Computed values

crystal & space group & case & functional & result \\
\hline
ordered MgPd$_{5}$Al$_{0.5}$Ga$_{1.5}$ & Amm2, No. 38 & - & r²SCAN & mean interatomic distance between gallium and its 12 nearest neighbouring atoms 2.692 angstrom \\
AgAlO2 & P63/mmc & (10-10) surface, 7.5 Å film & PBEsol & ionization energy 5.19 eV \\
Y2Sc2CSb2 & I4/mmm & neutral Y vacancy, 35-atom cell & HSE06 & density of states within about 0.4 eV of the Fermi energy 0.547 states/eV per atom \\
Zr$_{2}$PtS$_{6}$ & P$\bar{3}$m1, No. 164 & neutral Pt$_{Zr}$ defect, supercell size: 36 atoms, reference: pure elements & rVV10 & ΔE$_{f}$ 4.66 eV \\